First-principles data

DFT (r2SCAN) gives HfZr2Pt (space group Imm2) an absorptive part of the interband relative permittivity at 3 eV of 14 and an absorptive part of the interband relative permittivity at 5 eV of 12.
DFT (r2SCAN) gives Mg6Pt2Au (space group P-3m1) an absorptive part of the interband relative permittivity at 3 eV of 7.2 and an absorptive part of the interband relative permittivity at 5 eV of 3.5.
DFT (r2SCAN) predicts that Mg4AgAu15 (space group P4/mmm) has an absorptive part of the interband relative permittivity at 3 eV of 8.6 and an absorptive part of the interband relative permittivity at 5 eV of 4.2.
DFT (r2SCAN) gives NbMo2 (space group Fmmm) an absorptive part of the interband relative permittivity at 3 eV of 20 and an absorptive part of the interband relative permittivity at 5 eV of 19.
DFT (r2SCAN) predicts that NbNiZn (space group P63/mmc) has an absorptive part of the interband relative permittivity at 3 eV of 18 and an absorptive part of the interband relative permittivity at 5 eV of 8.4.
DFT (r2SCAN) predicts that Mg2AuGe (space group Pmmn) has an absorptive part of the interband relative permittivity at 3 eV of 6.5 and an absorptive part of the interband relative permittivity at 5 eV of 5.0.
DFT (r2SCAN) predicts that BaMg6In2 (space group P4/mmm) has an absorptive part of the interband relative permittivity at 3 eV of 9.4 and an absorptive part of the interband relative permittivity at 5 eV of 1.8.
DFT (r2SCAN) predicts that Sc5Pd6Zn (space group Immm) has an absorptive part of the interband relative permittivity at 0.5 eV of 106, an absorptive part of the interband relative permittivity at 0.75 eV of 38, an absorptive part of the interband relative permittivity at 1 eV of 18, an absorptive part of the interband relative permittivity at 1.25 eV of 9.5, an absorptive part of the interband relative permittivity at 1.5 eV of 6.5 and an absorptive part of the interband relative permittivity at 2 eV of 5.1.